MS2 gives NbHfS (P4/nmm) a shear modulus G of 60 GPa and an elastic modulus of 151 GPa.